r2SCAN predicts that a film with its surfaces parallel to the (001) planes of Ti2NbGe6 (thickness ≈ 14 Å, indexed as {0001} in the underlying hexagonal cell, Mo substituted for the outermost Ti) has an E_vac − E_F of 4.54 eV.
r2SCAN predicts that the (110) surface of FeCo5Ga4 (space group #123) (6.0 Å thick film) (remark: doubtful) has an E_vac − E_F of 4.76 eV.
HSE06 predicts that the (10-10) surface of PdNiIn3 (space group P-3m1) (11.5 Å film) has an E_vac − E_F of 4.39 eV.
r2SCAN predicts that the (100) surface of Ru2Ir3Co2 (space group #12) (8.7 Å thick film) has an E_vac − E_F of 4.78 eV.
r2SCAN predicts that the (100) surface of TiPt5 (space group #65) (9.7 Å thick film) has an E_vac − E_F of 5.16 eV.
r2SCAN+SOC gives the (010) surface of TiTaMo2 (space group #63) (8.9 Å thick film) an E_vac − E_F of 4.62 eV.
HSEsol gives a film with its surfaces parallel to the (100) planes of YTe2 (thickness ~11 Å, Se replacing the outermost Te atoms) an E_vac − E_F of 6.04 eV.
HSE06 gives the (11-20) surface of V4InC2As (space group #187) (7.6 Å thick film) an E_vac − E_F of 4.02 eV.
HSEsol gives the (100) surface of SrRuIrSi2 (space group #119) (6.2 Å thick film) an E_vac − E_F of 3.99 eV.
PBEsol predicts that the (010) surface of Hf2Ti3Ge4 (space group #14) (6.8 Å thick film) has an E_vac − E_F of 3.49 eV.
PBEsol gives the (10-10) surface of Mg3RhCu2In3 (space group #189) (13.1 Å thick film) an E_vac − E_F of 4.11 eV.
rMS-RPBEl gives the (11-20) surface of MgHf2Ni4Al (space group #164) (10.3 Å thick film) an E_vac − E_F of 4.08 eV.
PBEsol predicts that the (11-20) surface of Mo3Ru2Ni (space group P-6m2) (6.8 Å film) has an E_vac − E_F of 4.34 eV.
r2SCAN gives a film with its surfaces parallel to the (110) planes of Zr2MoCu (thickness t ≈ 7 Å) an E_vac − E_F of 4.21 eV.
HSE06 predicts that the (110) surface of Zr5Mo (space group #123) (9.3 Å thick film) has an E_vac − E_F of 4.00 eV.
HSE06 predicts that the (110) surface of Ti4Mo (space group #87) (10.1 Å thick film) has an E_vac − E_F of 3.44 eV.
In the lab, Ir (Fm-3m) shows a work function of 5.67 eV (one particular crystal face). HSE06 predicts that the (311) surface of Ir (3.5 Å thick film) has an E_vac − E_F of 5.13 eV.
r2SCAN predicts that the (100) surface of V8Mo (space group #139) (17.9 Å thick film) has an E_vac − E_F of 3.74 eV.
LDA predicts that the (110) surface of Ir4Rh4Ni (space group #139) (11.3 Å thick film) has an E_vac − E_F of 5.34 eV.
r2SCAN gives the (11-20) surface of Pt2NiAg (space group #166) (6.8 Å thick film) an E_vac − E_F of 4.61 eV.
HSE06 predicts that a (11-20) film of CaNiSi2 (about 8 Å thick (on the ordered crystal's own axes)) has an E_vac − E_F of 4.03 eV.
LDA predicts that the (101) surface of Ta2Al (space group #140) (17.8 Å thick film) has an E_vac − E_F of 4.38 eV.
AM05 gives the (111) surface of L12 Cu3Zn (4.2 Å thick film) (remark: doubtful) an E_vac − E_F of 4.54 eV.
HISS predicts that a film with its surfaces parallel to the (100) planes of FeGe2 (thickness t ≈ 9 Å) (remark: doubtful) has an E_vac − E_F of 4.96 eV.
AM05 gives the (101) surface of Y5NiAu4 (space group #123) (3.4 Å thick film) an E_vac − E_F of 2.57 eV.
PBEsol gives the (010) surface of V3S4 (space group #12) (4.8 Å thick film) (remark: not the ground state) an E_vac − E_F of 5.06 eV.
HSE06 gives the (110) surface of TaNbMoMn (space group F-43m) (11.0 Å film) an E_vac − E_F of 4.63 eV.
HSEsol gives the (001) surface of RuAl3 (space group #136) (9.8 Å thick film) an E_vac − E_F of 3.85 eV.
PBEsol predicts that the (11-20) surface of V4N2PAs (space group #187) (6.0 Å thick film) has an E_vac − E_F of 4.40 eV.
r2SCAN gives the (311) surface of L12 Pd3Sn (space group #221) (6.0 Å thick film) an E_vac − E_F of 4.51 eV.
r2SCAN gives a N dopant on a S site (N_S) (site 2 of 4) in a sheet of TaMo3S4Se4 (1 in every 12 substituted) (remark: doubtful) an E_vac − E_F of 5.56 eV.
PBEsol gives the (11-20) surface of Rh2Co3Ni (space group #156) (3.9 Å thick film) an E_vac − E_F of 4.62 eV.